Calculated properties

an extra W atom in porous organosilicate glass (SiCOH) with two methyl groups to three Si, mean over cells' lowest sites / DD-PBE0 on r2SCAN geometries (remark: not checked against measurements; the glass is a bond-switching model; this method may prefer other sites) / transition level above valence band (+2/+1): 3.99 eV / transition level above valence band (+1/0): 5.71 eV
dissociation of adsorbed cyclo[CH(SiCl2)CHCHCHCH] into adsorbed Cp and SiCl2 on the Si-terminated HfSi(210) surface (lattice parameters b < c < a) / RPBE//rev-vdW-DF2 (remark: not checked against measurements) / reaction energy (each species adsorbed separately): -0.38 eV
bixbyite indium oxide, Si-for-O substitution, q = +4, Si displaced from the lattice site on relaxation, similar to a vacancy–interstitial complex, without phonon–carrier scattering / r2SCAN + T-matrix and Boltzmann transport (remark: this method missed its lab check on dopants that give free carriers; the defect's scattering is probably a little low; rough, as it's largely extrapolated to long waves) / lattice thermal conductivity at 300 K (1e21 defects/cm³): 2.92 W/(m K)
Au(111) (clean surface), ordered monolayer of the phosphonic acid C11H23O3P (R-PO(OH)2 → RPO3H* + ½ H2, R = undec-10-enyl), 3.92 molecules per square nanometre, with 2 in the computational cell / BEEF-vdW on rev-vdW-DF2 geometries (remark: not checked against measurements; without the herringbone reconstruction) / reaction energy per molecule (from the uncoated surface and the gas, negative if favourable): -0.60 eV / work function of the uncoated surface: 5.39 eV